Computed values

crystal; symmetry; system; method; remark; result
huntite-type SmFe3(BO3)4; -; -; r2SCAN+U; 4f levels left out; "energy above the hull (EAH) 16 meV/atom; mass density 4.54 g cm⁻³; M_tot (excl. 4f) 0.00 μB per formula unit"
Zr2SeS2; C2/m; -; DFT-r2SCAN; -; "Zr 4d partial density of states at the Fermi level per eV per Zr atom 0.95; Se 4p partial density of states at the Fermi level per eV per Se atom 0.11; S 3p partial density of states at the Fermi level per eV per S atom 0.12"
C9H12O4; P1; -; r2SCAN+rVV10; -; "carbon 2p occupation number per atom 2.7; centre of gravity of the occupied C 2p states with respect to the top of the valence band -4.64 eV; hydrogen 1s occupation number per atom 0.7; centre of gravity of the occupied H 1s states with respect to the top of the valence band -4.78 eV; oxygen 2p occupation number per atom 4.6; centre of gravity of the occupied O 2p states with respect to the top of the valence band -3.71 eV"
Cs2ScInBr6; R-3; -; r2SCAN+rVV10 shifted to the HSE06 gap; -; "ordinary index n_o at 589 nm (E ⊥ c) 2.03; refractive index at 589 nm for light polarized along c 2.00"
Cr3Te2S2; C2/m; -; DFT-r2SCAN; -; "Te spin moment magnitude (with SOC) 0.17 μB; total spin magnetic moment with spin-orbit coupling 10.01 μB per formula unit"
Gd4IrIn; F-43m; Gd-155 Mossbauer data; DFT-r2SCAN; -; average isomer shift relative to the SmPd3 source 0.14 mm/s
NiRh18Zn10B8; P4/mbm; -; DFT-r2SCAN; -; "Ni 3d partial density of states at the Fermi level per eV per Ni atom 0.94; Rh 4d partial density of states at the Fermi level per eV per Rh atom 0.39; Zn 3d partial density of states at the Fermi level per eV per Zn atom 0.008; B 2p partial density of states at the Fermi level per eV per B atom 0.10"
Sr9Pb3N2; P-3m1; -; DFT-r2SCAN; -; "Bader volume averaged over Sr sites 22.8 Å3; Bader volume averaged over Pb sites 63.6 Å3; Bader volume averaged over N sites 20.4 Å3"